According to ωB97X-D3(BJ), the gas-phase protolysis Rh(EtCp)(chd) + HBr → Rh(chd)Br + EtCpH (EtCpH: 1-ethylcyclopentadiene, chd: 1,3-cyclohexadiene) has a Rh-Br distance (new bond in the first product) of 2.38 Å, a Rh-Br Mayer bond order (new bond in the first product) of 0.85, a Hirshfeld charge on the Rh in the first product of 0.29 e, a H-C distance (new bond in the second product) of 1.11 Å and a H-C Mayer bond order (new bond in the second product) of 0.92.